r2SCAN's bands fitted to HSE06's (with spin-orbit coupling) run on Ge4SiTe5 (space group R3m, rhombohedral), temperature: 600, bands: hse06, carriers: electrons, doping: 19 finished: bandgap of the input band structure (HSE06 with SOC) = 0.46 eV
r²SCAN run on Ti8O5N3F8 (space group Pm) (remark: the magnetic order is undecided) finished: net magnetic moment μ = 0.21 μB per atom